Calculated properties

1. BaMg2Al2N4 (barium magnesium aluminum nitride) (space group P4/m), (1 1 0) surface: r²SCAN surface energy 1.18 J/m²
2. PbGe51 (lead germanide) (space group R3): r²SCANh volume 22.9 Å³ per atom